Relaxed structures from a DFT study of atomic O adsorbed on Si-terminated tetragonal MoSi2(112) precovered with 9.7 CO per nm²

They can include metastable forms and reference structures, such as a clean host or a free molecule. Learned potentials proposed many of the starting structures, and made any amorphous part.

A slab (C12Mo24O13Si60), relaxed in rev-vdW-DF2 with the first 48 atoms held:
109
Lattice="12.8556 0 0 -3.222 9.6417 0 0 0 25" pbc="T T F"
Si 3.178 3.18 6
Si 9.606 3.18 6
Si -0.039 6.394 6
Si 6.389 6.394 6
Si 3.172 9.608 6
Si 9.6 9.608 6
Si 5.609 2.397 6.673
Si 12.036 2.397 6.673
Si 2.392 5.611 6.673
Si 8.82 5.611 6.673
Si -0.825 8.825 6.673
Si 5.603 8.825 6.673
Mo 1.581 1.583 7.321
Mo 8.009 1.583 7.321
Mo 4.793 4.797 7.321
Mo 11.22 4.797 7.321
Mo 1.576 8.011 7.321
Mo 8.004 8.011 7.321
Si 3.982 0.769 7.968
Si 10.41 0.769 7.968
Si 0.765 3.983 7.968
Si 7.193 3.983 7.968
Si 3.977 7.197 7.968
Si 10.404 7.197 7.968
Si 3.196 3.199 8.641
Si 9.624 3.199 8.641
Si -0.02 6.413 8.641
Si 6.407 6.413 8.641
Si 3.191 9.627 8.641
Si 9.619 9.627 8.641
Mo 5.597 2.385 9.289
Mo 12.024 2.385 9.289
Mo 2.38 5.599 9.289
Mo 8.808 5.599 9.289
Mo -0.836 8.813 9.289
Mo 5.591 8.813 9.289
Si 1.57 1.571 9.937
Si 7.997 1.571 9.937
Si 4.781 4.785 9.937
Si 11.209 4.785 9.937
Si 1.564 7.999 9.937
Si 7.992 7.999 9.937
Si 4 0.787 10.609
Si 10.428 0.787 10.609
Si 0.784 4.001 10.609
Si 7.212 4.001 10.609
Si 3.995 7.215 10.609
Si 10.423 7.215 10.609
Mo 12.836 0.019 11.342
Mo 3.21 3.187 11.296
Mo 9.597 3.158 11.326
Mo -0.058 6.401 11.308
Mo 6.399 6.406 11.299
Mo 3.174 9.607 11.333
Si 8.892 5.53 11.809
Si 2.382 5.584 11.83
Si 5.581 2.391 11.944
Si 12.037 2.418 11.879
Si -0.858 8.796 11.932
Si 5.536 8.825 11.916
Si 7.948 8.202 12.377
Si 1.62 1.658 12.543
Si 4.804 4.824 12.609
Si 8.026 1.576 12.674
Si 11.214 4.824 12.691
Si 1.484 7.966 12.74
Mo 0.792 4.015 13.148
Mo 10.333 7.238 13.237
Mo 3.995 0.787 13.326
Mo 7.189 4.019 13.344
Mo 10.516 0.859 13.419
Mo 4.019 7.216 13.394
Si 7.797 6.386 13.785
Si 3.156 9.606 13.85
Si 9.551 3.258 13.885
Si 9.47 9.483 13.973
Si 2.978 3.171 14.057
Si -0.15 6.286 14.109
Si 2.155 5.765 14.328
Si 6.237 8.243 14.405
Si -0.971 8.892 14.546
Si 5.532 2.515 14.563
Si -0.653 2.62 14.6
Si 5.495 5.751 14.935
O 0.987 0.262 15.152
C 9.864 6.951 15.181
C 3.884 0.697 15.334
C 4.232 3.561 15.341
C 7.57 3.979 15.325
C 3.547 7.758 15.265
C 10.116 0.87 15.398
C 10.791 3.676 15.417
C 6.656 1.225 15.453
C -0.281 7.466 15.741
O 4.592 4.735 15.968
C 6.265 7.218 16.113
C 2.036 5.386 16.196
C 0.139 2.181 16.295
O 9.624 6.921 16.319
O 10.646 4.294 16.427
O 3.298 7.93 16.396
O 3.87 0.666 16.502
O 7.183 1.021 16.497
O 7.755 3.979 16.472
O 10.014 0.911 16.553
O -0.152 7.375 16.923
O 6.656 7.292 17.23
O 1.774 5.159 17.284
O 0.544 2.252 17.36

A slab (C12Mo24O13Si60), relaxed in rev-vdW-DF2 with the first 48 atoms held:
109
Lattice="12.8556 0 0 -3.222 9.6417 0 0 0 25" pbc="T T F"
Si 3.178 3.18 6
Si 9.606 3.18 6
Si -0.039 6.394 6
Si 6.389 6.394 6
Si 3.172 9.608 6
Si 9.6 9.608 6
Si 5.609 2.397 6.673
Si 12.036 2.397 6.673
Si 2.392 5.611 6.673
Si 8.82 5.611 6.673
Si -0.825 8.825 6.673
Si 5.603 8.825 6.673
Mo 1.581 1.583 7.321
Mo 8.009 1.583 7.321
Mo 4.793 4.797 7.321
Mo 11.22 4.797 7.321
Mo 1.576 8.011 7.321
Mo 8.004 8.011 7.321
Si 3.982 0.769 7.968
Si 10.41 0.769 7.968
Si 0.765 3.983 7.968
Si 7.193 3.983 7.968
Si 3.977 7.197 7.968
Si 10.404 7.197 7.968
Si 3.196 3.199 8.641
Si 9.624 3.199 8.641
Si -0.02 6.413 8.641
Si 6.407 6.413 8.641
Si 3.191 9.627 8.641
Si 9.619 9.627 8.641
Mo 5.597 2.385 9.289
Mo 12.024 2.385 9.289
Mo 2.38 5.599 9.289
Mo 8.808 5.599 9.289
Mo -0.836 8.813 9.289
Mo 5.591 8.813 9.289
Si 1.57 1.571 9.937
Si 7.997 1.571 9.937
Si 4.781 4.785 9.937
Si 11.209 4.785 9.937
Si 1.564 7.999 9.937
Si 7.992 7.999 9.937
Si 4 0.787 10.609
Si 10.428 0.787 10.609
Si 0.784 4.001 10.609
Si 7.212 4.001 10.609
Si 3.995 7.215 10.609
Si 10.423 7.215 10.609
Mo 12.841 0.015 11.343
Mo 3.223 3.185 11.308
Mo 9.593 3.157 11.327
Mo -0.052 6.409 11.312
Mo 6.403 6.403 11.295
Mo 3.163 9.604 11.348
Si 8.888 5.54 11.817
Si 2.373 5.623 11.844
Si 5.605 2.378 11.924
Si 12.03 2.415 11.879
Si -0.853 8.798 11.947
Si 5.535 8.812 11.937
Si 7.951 8.191 12.39
Si 1.604 1.647 12.558
Si 4.823 4.835 12.583
Si 8.034 1.565 12.682
Si 11.214 4.826 12.702
Si 1.509 7.977 12.728
Mo 0.787 4.008 13.135
Mo 10.344 7.233 13.236
Mo 7.184 4.018 13.333
Mo 3.983 0.805 13.36
Mo 10.516 0.853 13.422
Mo 3.982 7.226 13.434
Si 3.099 3.179 13.844
Si 7.738 6.387 13.797
Si 6.38 0.012 13.874
Si 9.581 3.244 13.883
Si -0.023 6.3 13.966
Si 9.468 9.468 13.986
Si 2.411 5.458 14.424
Si 6.179 8.18 14.471
Si -0.634 2.583 14.585
Si 5.494 2.654 14.636
Si -0.969 8.895 14.55
Si 5.418 5.659 14.956
O 0.985 0.236 15.181
C 9.932 6.931 15.193
C 7.755 3.976 15.265
C 3.432 7.781 15.281
C 3.889 0.72 15.371
C 10.09 0.84 15.397
C 10.843 3.658 15.421
C 6.612 1.292 15.482
C -0.141 7.493 15.594
C 4.987 3.984 16.031
C 6.177 7.17 16.176
C 0.168 2.162 16.283
C 2.293 5.159 16.26
O 9.702 6.888 16.331
O 7.958 4.015 16.412
O 10.713 4.261 16.439
O 3.147 7.962 16.402
O 3.839 0.751 16.538
O 7.113 1.085 16.535
O 9.979 0.89 16.551
O 0.107 7.245 16.737
O 4.775 3.845 17.198
O 0.579 2.243 17.345
O 6.535 7.219 17.302
O 2.151 4.935 17.376

A slab (C12Mo24O13Si60), relaxed in rev-vdW-DF2 with the first 48 atoms held:
109
Lattice="12.8556 0 0 -3.222 9.6417 0 0 0 25" pbc="T T F"
Si 3.178 3.18 6
Si 9.606 3.18 6
Si -0.039 6.394 6
Si 6.389 6.394 6
Si 3.172 9.608 6
Si 9.6 9.608 6
Si 5.609 2.397 6.673
Si 12.036 2.397 6.673
Si 2.392 5.611 6.673
Si 8.82 5.611 6.673
Si -0.825 8.825 6.673
Si 5.603 8.825 6.673
Mo 1.581 1.583 7.321
Mo 8.009 1.583 7.321
Mo 4.793 4.797 7.321
Mo 11.22 4.797 7.321
Mo 1.576 8.011 7.321
Mo 8.004 8.011 7.321
Si 3.982 0.769 7.968
Si 10.41 0.769 7.968
Si 0.765 3.983 7.968
Si 7.193 3.983 7.968
Si 3.977 7.197 7.968
Si 10.404 7.197 7.968
Si 3.196 3.199 8.641
Si 9.624 3.199 8.641
Si -0.02 6.413 8.641
Si 6.407 6.413 8.641
Si 3.191 9.627 8.641
Si 9.619 9.627 8.641
Mo 5.597 2.385 9.289
Mo 12.024 2.385 9.289
Mo 2.38 5.599 9.289
Mo 8.808 5.599 9.289
Mo -0.836 8.813 9.289
Mo 5.591 8.813 9.289
Si 1.57 1.571 9.937
Si 7.997 1.571 9.937
Si 4.781 4.785 9.937
Si 11.209 4.785 9.937
Si 1.564 7.999 9.937
Si 7.992 7.999 9.937
Si 4 0.787 10.609
Si 10.428 0.787 10.609
Si 0.784 4.001 10.609
Si 7.212 4.001 10.609
Si 3.995 7.215 10.609
Si 10.423 7.215 10.609
Mo 3.21 3.177 11.315
Mo 9.614 3.175 11.3
Mo -0.051 6.413 11.328
Mo 6.404 6.406 11.309
Mo 9.598 9.636 11.253
Mo 3.188 9.602 11.362
Si 8.918 5.536 11.819
Si 12.023 2.425 11.925
Si 2.39 5.572 11.852
Si -0.872 8.801 11.931
Si 5.554 8.826 11.927
Si 5.56 2.382 11.966
Si 8.002 8.197 12.413
Si 8.062 1.635 12.542
Si 4.835 4.811 12.613
Si 1.546 1.589 12.674
Si -1.607 4.843 12.714
Si 1.498 7.963 12.673
Mo 0.802 4.007 13.141
Mo 3.944 0.748 13.308
Mo 10.405 0.816 13.289
Mo 7.24 4.011 13.291
Mo 10.302 7.27 13.254
Mo 4.014 7.235 13.447
Si 12.752 0.028 13.785
Si 7.823 6.367 13.797
Si 9.711 3.254 13.863
Si 3.043 9.546 13.855
Si -0.021 6.332 13.973
Si 3.091 3.151 14.083
Si 2.246 5.646 14.404
Si 6.255 8.203 14.394
Si 5.696 2.358 14.502
Si -0.286 2.371 14.696
Si -1.129 9.098 14.682
Si 5.577 5.685 14.934
O 6.72 1.047 14.995
C 9.989 6.628 15.15
C 9.781 0.904 15.213
C 7.704 3.777 15.243
C 4.045 0.588 15.311
C 3.606 7.797 15.315
C 4.413 3.4 15.376
C 11.093 3.365 15.536
C -0.292 7.543 15.554
O 4.782 4.588 15.964
C 6.318 7.197 16.117
O 9.779 6.303 16.243
C 1.179 0.279 16.267
O 9.48 0.971 16.334
C 0.77 1.802 16.284
C 2.172 5.452 16.288
O 7.89 3.701 16.391
O 3.4 8.039 16.441
O 4.182 0.505 16.468
O 10.886 3.789 16.613
O -0.171 7.241 16.704
O -2.497 9.206 17.128
O 1.064 2.543 17.184
O 6.725 7.271 17.227
O 2.089 5.319 17.416

A slab (C12Mo24O12Si60), relaxed in rev-vdW-DF2 with the first 48 atoms held:
108
Lattice="12.8556 0 0 -3.222 9.6417 0 0 0 25" pbc="T T F"
Si 3.178 3.18 6
Si 9.606 3.18 6
Si -0.039 6.394 6
Si 6.389 6.394 6
Si 3.172 9.608 6
Si 9.6 9.608 6
Si 5.609 2.397 6.673
Si 12.036 2.397 6.673
Si 2.392 5.611 6.673
Si 8.82 5.611 6.673
Si -0.825 8.825 6.673
Si 5.603 8.825 6.673
Mo 1.581 1.583 7.321
Mo 8.009 1.583 7.321
Mo 4.793 4.797 7.321
Mo 11.22 4.797 7.321
Mo 1.576 8.011 7.321
Mo 8.004 8.011 7.321
Si 3.982 0.769 7.968
Si 10.41 0.769 7.968
Si 0.765 3.983 7.968
Si 7.193 3.983 7.968
Si 3.977 7.197 7.968
Si 10.404 7.197 7.968
Si 3.196 3.199 8.641
Si 9.624 3.199 8.641
Si -0.02 6.413 8.641
Si 6.407 6.413 8.641
Si 3.191 9.627 8.641
Si 9.619 9.627 8.641
Mo 5.597 2.385 9.289
Mo 12.024 2.385 9.289
Mo 2.38 5.599 9.289
Mo 8.808 5.599 9.289
Mo -0.836 8.813 9.289
Mo 5.591 8.813 9.289
Si 1.57 1.571 9.937
Si 7.997 1.571 9.937
Si 4.781 4.785 9.937
Si 11.209 4.785 9.937
Si 1.564 7.999 9.937
Si 7.992 7.999 9.937
Si 4 0.787 10.609
Si 10.428 0.787 10.609
Si 0.784 4.001 10.609
Si 7.212 4.001 10.609
Si 3.995 7.215 10.609
Si 10.423 7.215 10.609
Mo 12.832 0.007 11.288
Mo 3.203 3.18 11.308
Mo 9.591 3.161 11.308
Mo -0.053 6.412 11.324
Mo 6.405 6.406 11.308
Mo 3.176 9.608 11.331
Si 8.901 5.532 11.81
Si 2.385 5.578 11.839
Si 5.579 2.395 11.943
Si 12.03 2.432 11.862
Si -0.844 8.799 11.912
Si 5.546 8.828 11.909
Si 7.991 8.224 12.415
Si 1.565 1.615 12.641
Si 4.811 4.825 12.622
Si 8.032 1.59 12.667
Si 11.211 4.829 12.727
Si 1.516 7.991 12.708
Mo 0.78 4.005 13.147
Mo 10.308 7.256 13.236
Mo 4.006 0.792 13.335
Mo 7.211 4.021 13.344
Mo 10.482 0.871 13.364
Mo 4.018 7.221 13.394
Si 7.806 6.388 13.787
Si 3.165 9.616 13.848
Si 12.807 0.002 13.877
Si 9.606 3.281 13.885
Si -0.106 6.39 14.005
Si 2.994 3.217 14.056
Si 2.141 5.757 14.359
Si 6.233 8.263 14.38
Si -1.054 9.033 14.486
Si -0.619 2.529 14.569
Si 5.55 2.529 14.56
Si 5.518 5.78 14.943
C 9.887 6.962 15.186
C 3.899 0.749 15.346
C 10.073 0.888 15.343
C 4.256 3.586 15.341
C 7.614 3.985 15.32
C 3.538 7.751 15.265
C 6.657 1.239 15.464
C 10.862 3.633 15.464
C -0.292 7.66 15.652
O 4.627 4.751 15.971
C 6.27 7.268 16.107
C 0.235 1.92 16.157
C 1.999 5.363 16.202
O 9.65 6.93 16.325
O 10.774 4.291 16.448
O 3.29 7.928 16.396
O 3.907 0.731 16.514
O 9.965 0.931 16.5
O 7.161 1.021 16.515
O 7.809 3.991 16.466
O -0.095 7.437 16.8
O 0.689 1.815 17.206
O 6.662 7.367 17.221
O 1.781 5.07 17.287
